DFT results

PET-MAD-S 1.6 (machine-learned potential) gives NiAs-type nickel antimonide a lowest ω_opt(Γ) (< 0 if imaginary) of 128.0 1/cm. SevenNet-0 (machine-learned potential) predicts that delafossite AuAlO2 [No. 166] has a mean atomic volume of 12 Å³ per atom. DFT-PBE predicts that Ga4P2AsSb [No. 160] has a mean atomic volume of 24 Å³ per atom. DFT-PBEsol predicts that InGaAs2 [No. 6] has a mean atomic volume of 25 Å³ per atom. PET-MAD-S 1.6 (machine-learned potential) gives MgPbSSe [R3m] a lowest ω_opt(Γ) (< 0 if imaginary) of 68.42 1/cm. DFT (LDA) predicts that WMoN2 [No. 156] (+3% biaxial strain parallel to (10-10), zero out-of-plane strain) (remark: doubtful: the average over energy may be far from the value at the Fermi level itself, and can even change the other way) has an electronic DOS in a window of about ±0.2 eV centered on the Fermi energy of 0.697 states/eV per atom. MACE-MPA-0 (machine-learned potential) gives Pb2HfTaO6 [No. 123] an elastic modulus C44 of 47.17 GPa. DFT-PBEsol gives GeSi3 [No. 42] a mean atomic volume of 22 Å³ per atom. DFT-PBEsol gives Mg2ZnO3 [No. 164] (ε = +1.6% along [0001], all other strain components zero) (remark: without LO-TO splitting) a highest optical phonon frequency at Γ of 601 1/cm. TPSS predicts that WMoS4 [No. 187] has a theoretical Eg (direct) of 1.540 eV. Measurements on Mo0.5W0.5S2 (alloy, P63/mmc) find a smallest direct gap of 1.86 eV (300 K, A exciton transition energy, exciton binding not added). MACE-MPA-0 (machine-learned potential) gives CaMn2PAs [P3m1] (at 2 GPa) a mean atomic volume of 18 Å³ per atom. DFT-r2SCAN gives 14H-silicon carbide (biaxial ε∥ = +1%, (10-10) plane) a conduction-band effective mass of 0.46 m_0. Experiment gives unstrained SiC (α, P63mc) an electron mass of 0.6 m_e (averaged effective mass).